First-principles data

DFT (PBEsol) run on Ta in Im-3m, substitutional Ti on the Ta site at the 1/2⟨111⟩ 71° mixed dislocation, b = 1/2⟨111⟩, ξ ∥ ⟨111⟩, (110) glide plane, defect repeated periodically every 8.5 Å along the line finished: dNN(Ti) at the dislocation core = 2.55 Å, Löwdin atomic charge of Ti at the dislocation core = 0.32 e, distance r from the core center, most stable site = 1.3 Å, excess Voronoi volume of its most stable site in the clean dislocation core = -4.4 %